compound, system, method, remark, nuclear quadrupole coupling constant C_Q of ⁷¹Ga [MHz], quadrupolar asymmetry parameter ηQ
a-InGaZnO4 cooled at a rate of 270 × 10¹² K/s, "Ga atom (with a share of the trapped electrons; neighbours O at 1.82, 1.90 and 1.93 Å; nearest metal In at 2.72 Å; 1.63 Å from the defect) at an O vacancy (charge 0; the missing O was bonded to 2 In and 1 Ga; nearest metals Ga at 1.6 Å, In at 1.7 Å, In at 2.5 Å, In at 3.5 Å and In at 3.5 Å)", HSE06 on r2SCAN geometries, such values missed their lab check; a learned potential made the glass, 22.3, 0.70